intermetallic Mg2HfIn3 in P4/mmm, #123 was studied in r2SCAN meta-GGA, where its formation energy equals -0.1 eV per atom.
Within r2SCANh, Hg16Cd16O31Se in Cm is found to have a calculated band gap of 1.6 eV.
Within r2SCAN meta-GGA, a (105)-oriented surface of lutetium nickel germanide LuNi2Ge2 in I4/mmm, #139 (NSP calculation) is found to have a work function of 4.2 eV.
Within r2SCAN+U, the sodium vanadium oxide NaV2O4 in Pmmn, #59 is found to have a shear modulus of 43 GPa and a Young's modulus of 109 GPa.
Within r2SCAN meta-GGA, the (01-18) surface of CaHf3N4 in R-3m is found to have a surface energy of 1.4 J/m².
intermetallic Ni3Cu in I4/mmm, #139 was studied in r2SCAN meta-GGA, where its volume equals 11 Å³ per atom.
Within r2SCAN+U, Mn3Ga2Si3O12 in Ia-3d, #230 (remark: the magnetic order is undecided) is found to have a magnetic moment of 0.0 μB per atom.
Within r2SCAN+rVV10, Th4Ge3Se in I4/mmm, #139 (remark: 93% if the elements aren't told apart) is found to have a share of the equilibrium shape on its main form of face of 63 %.
Within r2SCAN meta-GGA, a (001)-oriented surface of copper telluride Cu3Te2 in P4mm, #99 is found to have a surface energy of 0.2 J/m².
the gallium tin telluride Ga2SnTe in I-42d, #122 was studied in r2SCAN meta-GGA, where its density equals 5.34 g/cm³, its energy above competing phases equals 36 meV/atom and its cohesive energy equals 2.98 eV/atom.
AcAl3 in P63/mmc was studied in r2SCAN meta-GGA, where its shear modulus equals 38 GPa and its Young's modulus equals 95 GPa.
the barium lutetium oxide Ba2Lu2O5 in Ima2, #46 was studied in HSE06 hybrid DFT, where its calculated least direct gap equals 3.80 eV and its calculated band gap with spin-orbit coupling equals 3.75 eV.